Q: What does r2SCAN give for NaMnAs [P4/nmm] (at 600 K)?
A: The phonon thermal conductivity in the a direction inside one 100 nm grain is 2.2 W m⁻¹ K⁻¹, the lattice thermal conductivity along the b axis within a single 100 nm grain is 2.2 W m⁻¹ K⁻¹ and the c-axis κ_ph within one 100 nm crystallite is 0.91 W m⁻¹ K⁻¹.